Calculated properties

Formula & Case & Functional & Remark & Result \\
\hline
bare W(110) surface & reaction Mo(CO)6 → Mo(CO)5* + CO* at a full inhibitor layer of butyltrihydroxysilane (bound by Si(nBu)(OH)3 → SiC4H11O3* + ½ H2; 5.4 per nm²), less one molecule per cell,, slab cell with a surface area of 1.48 nm² & rev-vdW-DF2//r2SCAN+rVV10 & not checked against measurements; other bonds change too; the inhibitors move aside, over an unknown barrier; the reference layer relaxed to a lower form & ΔE$_{r}$ for forming the adsorbed products from the non-interacting reactants 1.08 eV \\
otherwise clean 2×1-reconstructed Si(001) with one P atom at the closest like top site that shares no bond with the site & reaction PH2* → PH* + H* (decomposition of an adsorbed fragment; the group's H moves to a surface Si atom that is two bonds from its site, and its P atom bonds to a surface Si atom that is bonded to its site) at the two atoms of one dimer (Si-PH2 and Si-H), lateral cell area of 2.36 nm² & HSE06-D3(BJ)//r2SCAN+rVV10 & not checked against measurements; a bare dimer is flat rather than buckled in some state & ΔE to the best-site product found -0.54 eV \\
reaction Ru(tmm)* → Ru* + tmm* on Ru(10-11) & tmm: trimethylenemethane & RPBE//rev-vdW-DF2 & this method puts whole depositions too far uphill & ΔE of reaction with adsorbates at infinite separation 0.04 eV \\
Si(100)-(2×1), with one H on each dimer atom & etch step (*Si)2(*SiH)SiF + HF(g) + HF(g) → (*Si)2SiF2 + *SiH2 + HF(g) (HF breaking the Si-Si dimer bond, with a second HF as the proton's relay), 1.18 nm² cell & ωB97M-V//r2SCAN+rVV10 & not checked against measurements; other bonds change too; the product probably lies well above its usual form & reaction energy from the separated reactants to the separated products 0.36 eV \\